{"formula": "bare Mo(110) versus bare amorphous Al2O3", "case": "initial uptake of MoCl5 after the inhibitor aniline (100 Pa; a layer with a one-molecule gap in each cell wherever it stays), under 10 Pa of precursor", "xc": "transition-state theory on rev-vdW-DF2//r²SCAN+rVV10 (no better than guessing on published processes)", "remark": "this method missed its lab check on sticking probabilities; first steps on ideal surfaces, not a film's selectivity; one patch of a glass that a learned potential made; the limits are for a further step that takes 1 s or no time; this approach missed its lab check on selectivity; uptake on Mo(110) may be too high; uptake on bare Al2O3 may be too high", "lower limit of log10 of the uptake rate on Mo(110) over that on bare Al2O3 (550 °C)": 0.0, "upper limit of log10 of the uptake rate on Mo(110) over that on bare Al2O3 (550 °C)": 1.1}